formula, space group, case, functional, volume [A^3/atom]
ScHf4Cu, No. 123, -, PET-MAD-S 1.6 (machine-learned potential), 20.9
MnAlSn, Pnma, -1.6% biaxial strain in the (001) plane, DFT-HSE06, 14.9
LaNi5Al2, No. 139, -, PET-OMat-S (machine-learned potential), 13.8
GaAl3PN3, No. 6, -, DFT-r2SCAN, 12.6
In4AlP5, Imm2, -, BEEF-vdW, 25.4
BaLu2O4, No. 227, -, r²SCAN50, 16.6
Cs2SrMg2S4, No. 12, under biaxial strain of +1.6% in the (001) plane, DFT-PBEsol, 29.4
ScTiRuFe, No. 216, -, MACE-MPA-0 (machine-learned potential), 15.0
YCo2Si2, No. 139, -, DFT-PBEsol, 14.2
CaCuF6, No. 148, under biaxial strain of +0.8% in the (0001) plane, r²SCAN+D3(BJ)-ATM, 12.8
Ta2Hf2GeSi, No. 99, -, r²SCAN+SOC, 17.6
SrMg3SnN4, No. 8, under biaxial strain of +2.25% in the (001) plane, DFT-HSE06, 14.4